* clean Ru(0001), reaction HfCp(NMe2)3 → C11H22HfN3* + H* (by C-H scission; HfCp(NMe2)3 = (cyclopentadienyl)tris(dimethylamido)hafnium) at a full inhibitor layer of trimethoxy(propyl)silane (bound by Si(nPr)(OMe)3 → SiC6H15O3* + ½ H2; 1.9 per nm²), less one molecule per cell,, 1.57 nm² supercell: r2SCAN+rVV10 Bader charge of the reacting Ru atom at the transition state 0.05 e, Bader charge of the reacting C atom at the transition state -0.31 e, Bader charge of the reacting H atom at the transition state -0.04 e